Calculated properties

Calculations on MgB12 in Fm-3m with r2SCAN with spin–orbit coupling yield a valence spin splitting of 0.00 meV, a valence spin splitting coefficient α of 0.00 eV Å, a conduction spin splitting of 0.00 meV and a conduction spin splitting coefficient α of 0.00 eV Å.

With r2SCAN with spin–orbit coupling, we obtain for CsRbPbBr₄ in I4mm a valence spin splitting of 5 meV, a valence spin splitting coefficient α of 0.30 eV Å, a conduction spin splitting of 9 meV and a conduction spin splitting coefficient α of 0.59 eV Å.

With r2SCAN with spin–orbit coupling, we obtain for K₂BaHg₂Se₄ in C2/m a valence spin splitting of 0.00 meV, a valence spin splitting coefficient α of 0.00 eV Å, a conduction spin splitting of 0.00 meV and a conduction spin splitting coefficient α of 0.00 eV Å.

With r2SCAN with spin–orbit coupling, we obtain for Rb₂CdSnO₄ in I-4 a valence spin splitting of 0.00 meV and a conduction spin splitting of 0.00 meV.